the gas-phase reaction YCp2(OMe) → YCp2 + OMe was studied in a collision-limit estimate on ωB97M(2)//PBE0-D3(BJ) (remark: not checked against measurements), where its log10 of an upper bound on the high-pressure rate constant in s⁻¹ (200 °C) equals -34.3, its log10 of an upper bound on the high-pressure rate constant in s⁻¹ (300 °C) equals -25.2 and its log10 of an upper bound on the high-pressure rate constant in s⁻¹ (400 °C) equals -18.7.

An In atom (bonded to 5 O at 2.05 to 2.27 Å) in amorphous form of InGaZnO4 (defect-free, quenched sample 6) was studied in r²SCAN (remark: such values missed their lab check, which had only other elements; a learned potential made the glass; the sign means little, as η is near 1), where its quadrupole coupling C_Q of ¹¹⁵In equals -209 MHz and its field-gradient asymmetry η equals 0.94.

atomic O adsorbed on amorphous Al2O3 with 7.2 OH per nm² (coverage 0.90 per nm²) was studied in HSE06-D3//r²SCAN+rVV10 (remark: not checked against measurements; one small patch, and a learned potential made the glass; the surface is metastable, as it has a lower form; at best metastable, as a reacted form is lower in r2SCAN+rVV10; a bond of the surface opens), where its adsorption energy (negative if bound) equals -1.61 eV and its adsorption energy (against half a free O2 molecule) equals 1.11 eV.

Within r²SCAN+rVV10, the reaction Si-H* + AlMe2(OiPr) → Si-AlMe(OiPr)* + CH4 (ligand exchange on a hydrogen-ended surface) on Si(111):H (one H per top-layer Si) (1.15 nm² cell) is found to have a change in the cell's outward dipole (at the transition state, from the surface before the step) of 0.22 e Å, a Hirshfeld charge of the reacting Si atom (at the transition state) of 0.00 e, a Hirshfeld charge of the reacting H atom (at the transition state) of 0.00 e, a Hirshfeld charge of the reacting Al atom (at the transition state) of 0.45 e, a Hirshfeld charge of the reacting C atom (at the transition state) of -0.19 e and a change in the cell's outward dipole (after the step, with any gaseous product gone, from the surface before the step) of 0.31 e Å.

Within r²SCAN+rVV10, F-covered Mo(100) at a coverage of 5.1 F atoms/nm², starting from the clean surface (0.79 nm² cell) (remark: r2SCAN+rVV10's magnetism here may be an artefact) is found to have a mean Bader charge (added F bonded to 2 Mo) of -0.73 e and a mean F-Mo bond length (added F bonded to 2 Mo) of 2.118 Å.

Within r²SCAN+rVV10, a free-standing (010) film of 6 cation layers cut from antipolar orthorhombic (Pbca) ZrO2 (indexed on a 10.1 × 5.3 × 5.1 Å cell, with 5 H2O taken up on each face per 51 Å² cell) (remark: not checked against measurements) is found to have a mean bond length of O bound to 3 cations (at the surface) of 2.12 Å, a mean Bader charge of O bound to 3 cations (at the surface) of -1.33 e, a mean bond length of OH bound to 1 cation (at the surface) of 2.08 Å, a mean Bader charge of OH bound to 1 cation (at the surface) of -0.69 e, a mean bond length of OH bound to 2 cations (at the surface) of 2.17 Å and a mean Bader charge of OH bound to 2 cations (at the surface) of -0.68 e.

Within r²SCAN, wurtzite AlN co-doped with Mg (25% of cation sites) and Zr (25% of cation sites) (stress-free, one quasi-random Al24Mg12Zr12N48 cell, uniform polarization reversal through the layered hexagonal structure) (remark: the same calculation in r2SCAN+rVV10 missed its lab check; real films switch at far lower fields) is found to have an intrinsic coercive field from the path's steepest slope (forward) of 8.6 MV/cm and an intrinsic coercive field from the path's steepest slope (backward) of 9.2 MV/cm.

Within r²SCAN with spin–orbit coupling + Boltzmann transport with a constant mean free path, Hf2Rh (Fd-3m) (r2SCAN structure) (remark: the same calculation in r2SCAN missed its lab check; the mean Hall coefficient's sign depends on the scattering that is assumed; may not be converged) is found to have an ordinary weak-field Hall coefficient at 295 K (negative if electron-like) of 1.32 ×10⁻¹⁰ m³/C.

Within r²SCAN, cubic Ir (Fm-3m) (under a constant hydrostatic pressure of 8 GPa, in shear on (111) along [11-2], other stresses relaxed, stress and strain counted from the hydrostatic state) is found to have a distance between the Ir-Ir neighbours that the load stretches most (at 0% shear strain) of 2.700 Å, a distance between the Ir-Ir neighbours that the load stretches most (at 1.4% shear strain) of 2.717 Å, a distance between the Ir-Ir neighbours that the load stretches most (at 3.5% shear strain) of 2.744 Å, a distance between the Ir-Ir neighbours that the load stretches most (at 7% shear strain) of 2.793 Å and a distance between the Ir-Ir neighbours that the load stretches most (at 10.5% shear strain) of 2.846 Å.

Within r²SCAN+rVV10//rev-vdW-DF2, the reaction TiHCpCl2* + H* → TiCpCl2* + H2* on Al-terminated γ-TiAl(110) (remark: the same calculation in rev-vdW-DF2 missed its lab check; the energy of spin polarization is rev-vdW-DF2's; only an estimate, as no saddle converged; the slab's lower magnetic state isn't used) is found to have an activation barrier from the separately adsorbed reactants of 1.08 eV.

A C atom (bonded to H and 2 C; one of 3 alike) of intact adsorbed benzaldehyde on bare Cu(111) (coverage 1.14 per nm²) was studied in r²SCAN on r²SCAN+rVV10 geometries, where its Bader charge of C (ground state) equals -0.17 e, its Bader charge of C (with the core hole, counting its charge) equals -1.26 e, its adsorbate's gain of Bader electrons with the core hole (which overstates the charge transfer) equals 0.90 and its range of the initial-state C 1s shifts over the like atoms (highest less lowest) equals 0.17 eV.

Within optB88-vdW//rev-vdW-DF2, Ru(C2H5)* + H* -> Ru* + C2H6* on ruthenium(0001) (remark: this method puts whole depositions too far uphill) is found to have a reaction energy (each species adsorbed separately) of 0.26 eV.

Within scalar-relativistic ωB97M-V, the carbon–hafnium neutral-atom pair in isolation (lowest electronic state found, relative to the separate atoms) (remark: not checked against measurements; lacks spin-orbit coupling, which matters here) is found to have an interaction energy (0.8 Å apart) of 120.4 eV, an interaction energy (0.9 Å apart) of 69.35 eV, an interaction energy (1 Å apart) of 39.57 eV, an interaction energy (1.1 Å apart) of 21.64 eV, an interaction energy (1.2 Å apart) of 10.93 eV and an interaction energy (1.3 Å apart) of 4.448 eV.

[100](001) slip in tetragonal molybdenum silicide MoSi2 (I4/mmm) (between atomic planes 1.33 Å apart) was studied in r²SCAN, where its slip vector length equals 3.202 Å.

Within PBEsol at r²SCAN's lattice, the fluorine interstitial in zincblende SiGe (F-43m) (an ordered alloy, charge -1, C3v symmetry) (remark: the cell may be too small; may depend on the cell's size and k-points) is found to have a bond length F-Si (at the defect) of 1.912 Å.

Within r²SCAN-D4//ωB97X-D3(BJ), gaseous RhOI (name: iodooxorhodium) (remark: the singlet is spin-contaminated, so the true gap is probably about twice this) is found to have an electronic energy of the singlet relative to the triplet of 0.24 eV.

Within r²SCAN ΔSCF on HSE06 geometries, a Si atom (bonded to 3 O at 1.64 to 1.68 Å and 1 Si at 2.56 Å; 1.3 Å from the defect's centre; 3.8 Å into the amorphous Si4O5N2 from the interface) at an O vacancy (charge 0; 2.7 Å into the amorphous Si4O5N2 from the interface) in a stack of Si4O5N2 on Si(001) (remark: atoms' shifts narrowly missed their lab check; one small model of the interface; the frozen core made Si's shifts 12% too large in test molecules; includes this model's interface dipole) is found to have a core-level Si 2p binding-energy shift (relative to the mean line inside the Si without the defect) of 3.42 eV.

Within r²SCAN, polar Pca2₁ HfO2 containing Sc on 6.25% of cation sites together with compensating O-site vacancies on 1.56% of O sites ((111) film at -2% biaxial strain, one quasi-random Hf30Sc2O63 cell, single domain, axis 1 the long one and 3 along the polarization as counted from fluorite) (remark: not checked against measurements) is found to have an elastic constant C44 of 93 GPa, an elastic constant C55 of 95 GPa and an elastic constant C66 of 134 GPa.

Within HSE06, tungsten at the gallium position in GaSb-I (remark: an unsure finite-size correction; spin-orbit coupling matters here, and is left out; less sure for a partly filled d or f shell) is found to have a transition level above valence band (+1/0) of 0.36 eV and a transition level below conduction band (+1/0) of 0.52 eV.

t-HfO2:Mg (P42/nmc) with 6.25% Mg on the cation sublattice and 3.12% charge-compensating V_O on the O sublattice (clamped to the polar phase's (001) plane at 0% biaxial strain, in its own lowest orientation, one quasi-random Hf30Mg2O62 cell) was studied in LDA (remark: the same calculation in r2SCAN+rVV10 missed its lab check; the tetragonal cell is distorted, and is tetragonal only on average), where its mean static permittivity (at fixed strain) equals 31.2, its static permittivity normal to the film (at fixed strain, with its fourfold axis in the film's plane) equals 34.3, its lowest principal static permittivity (at fixed strain) equals 20.4, its middle principal static permittivity (at fixed strain) equals 34.2 and its highest principal static permittivity (at fixed strain) equals 39.0.

Within HSE06, iron at the germanium position in tetragonal GeSi3 (P-4m2) (an ordered alloy, with the pure elements as reservoirs) (remark: a hybrid suits this metal reservoir poorly; not checked against measurements) is found to have a formation energy with Fermi level in mid gap of 2.39 eV, a most stable charge with Fermi level in mid gap of 0.00 e, a formation energy with Fermi level at valence band top (charge 0) of 2.39 eV and a formation energy with Fermi level at valence band top (charge -1) of 3.00 eV.

Nb6Zn7 (R-3m) (r2SCAN structure) was studied in r²SCAN with spin–orbit coupling + Boltzmann transport with a constant mean free path (remark: the same calculation in r2SCAN missed its lab check), where its apparent carrier density from the size of the mean Hall coefficient at 295 K equals 0.963 ×10²² cm⁻³ and its Hall mobility at 295 K per nm of mean free path equals 2.03 cm²/(V s).

Within r²SCAN, wurtzite AlN with Zn on 4.17% of the cation sites and Si on 4.17% of the cation sites (stress-free, one quasi-random Al44Zn2Si2N48 cell) (remark: not checked against measurements) is found to have a lattice constant a of 3.105 Å and a lattice constant c of 4.987 Å.

Within a collision-limit estimate on ωB97M(2)//PBE0-D3(BJ), the gas-phase reaction BF3 → BF2 + F (remark: not checked against measurements) is found to have a log10 of an upper bound on the high-pressure rate constant in s⁻¹ (200 °C) of -59.9, a log10 of an upper bound on the high-pressure rate constant in s⁻¹ (300 °C) of -46.4 and a log10 of an upper bound on the high-pressure rate constant in s⁻¹ (400 °C) of -36.8.

Within binary-encounter-Bethe (BEB) theory on Hartree-Fock orbitals with an ωB97M-V threshold, gaseous HfMe3 (name: trimethylhafnium) (remark: not checked against measurements; Hartree-Fock's electronic state may differ from DFT's) is found to have a total electron-impact ionization cross section at 8 eV of 0.347 Å², a total electron-impact ionization cross section at 10 eV of 0.780 Å², a total electron-impact ionization cross section at 12 eV of 1.55 Å², a total electron-impact ionization cross section at 15 eV of 3.14 Å², a total electron-impact ionization cross section at 20 eV of 6.62 Å² and a total electron-impact ionization cross section at 30 eV of 10.9 Å².

Within LAK, cubic sodium platinum oxide NaPt3O4 (Pm-3n) (r2SCAN structure) is found to have a mean Fermi velocity of 8.32 ×10⁵ m/s.

Within r²SCAN-D4//PBE0-D3(BJ), the gas-phase reaction TaCl4(O2CH) → TaCl4 + O2CH (remark: not checked against measurements) is found to have a bond dissociation enthalpy at 298 K of 378.1 kJ/mol.

O replacing Si at the coherent twin interface with (111) twin plane in cubic SiC (F-43m) (a rotation twin, charge 0) was studied in r²SCAN (remark: not checked against measurements; the reference site may not be converged), where its segregation energy (on the site nearest the fault plane, negative if bound) equals -0.001 eV and its change in the fault energy per 1% of sites (estimated for a dilute random solution) equals 1.1 mJ/m².

An O atom (bonded to 2 Ga and 1 Zn; 2.73 Å from the defect) at an O vacancy holding two H (charge 0; as two H on metals; the missing O was bonded to 1 In, 2 Ga and 1 Zn; nearest metals Zn at 1.9 Å, Ga at 2.0 Å, In at 2.2 Å, Ga at 3.0 Å and Ga at 3.2 Å) in amorphous indium gallium zinc oxide with an atomic ratio of In:Ga:Zn = 1:2:1 was studied in r²SCAN (remark: such values missed their lab check; a learned potential made the glass; includes a lasting rearrangement of the glass), where its quadrupole coupling C_Q of ¹⁷O equals 5.00 MHz and its field-gradient asymmetry η equals 0.03.

the aqueous cleavage of the Si-O bond of Si(OH)2F-OSi(OH)3 (a cluster model of SiO2) by H2SO4 (3 further explicit waters, etchant at 1 mol/L, its parts already together, associative path) was studied in ωB97M-V/SMD//B3LYP-D4 (remark: this method missed its lab check), where its electronic energy of the product complex relative to the separated reactants equals -37.4 kJ/mol.

Within r²SCAN, the aluminum–vacancy pair moving on the cobalt sublattice in fluorite-type CoSi2 (path: the lowest for long-range travel) (remark: a rival form or path lies close; not checked against measurements) is found to have a lowest principal value of the saddle's elastic dipole less the ground state's orientation average (positive if it expands the crystal) of 2.1 eV, a middle principal value of the saddle's elastic dipole less the ground state's orientation average (positive if it expands the crystal) of 6.3 eV and a highest principal value of the saddle's elastic dipole less the ground state's orientation average (positive if it expands the crystal) of 9.5 eV.

Within RPBE on rescaled rev-vdW-DF2 geometries, outward diffusion of C at the Ta(110) surface (1.6 C atoms/nm², from its most stable site up to 2.15 Å deep to that on the surface) is found to have an overall barrier (without zero-point energy) of 1.21 eV.